{"formula": "orthorhombic CoNbSi", "sg": "No. 62", "case": "slab: large", "xc": "RPBE", "remark": "+3.43 eV on another face", "RPBE adsorption energy of C relative to that of O [eV]": 2.91}